Simulation summary

- MgCu2SiSe4 (Pmn21), +6.75% shear strain between [010] and [100]: DFT-PBEsol theoretical smallest direct gap 0.807 eV
- HgGa4Sb4Te (R3m, no. 160), +2% uniaxial deformation along [11-20]: PET-OMat-S (machine-learned potential) lowest optical phonon at the zone centre (negative if imaginary) 20.61 cm⁻¹
- AgBSeS (Cc, no. 9): DFT-r2SCAN static permittivity 9.3
- RhAg2Zn4 intermetallic (I4/mmm, no. 139): DFT-r2SCAN energy of formation -0.15 eV per atom
- Al7P2As3Sb2 (R3m, no. 160), (10-10) biaxial strain, ε = -3%: DFT-r2SCAN (remark: without LO-TO splitting) top optical phonon 473 cm⁻¹
- TiCuAl2 intermetallic (I-4m2, no. 119): GAM density of states within about 0.2 eV of the Fermi level 0.757 states/eV per atom, mean Fermi velocity 3.696 10⁵ m/s, Drude plasma energy (mean over directions) 4.571 eV, Drude plasma energy (in the basal plane) 4.254 eV, Drude plasma energy (along c) 5.146 eV, resistivity times mean free path, ρλ (mean over directions) 9.986 10⁻¹⁶ Ω m²
- Ti6PdPt (Pm-3), +1.5% biaxial strain in the (110) plane: DFT-r2SCAN density 7.577 g/cm³, mean distance to the nearest neighbour 2.568 Å, shortest distance from Pt to its first shell of neighbours 2.752 Å, longest distance from Pt to its first shell of neighbours 2.860 Å, strain normal to the (110) plane -1.710 %
- W6PtAl intermetallic (Pm-3, no. 200): DFT-HSE06 lowest optical phonon at the zone centre (negative if imaginary) 109.8 cm⁻¹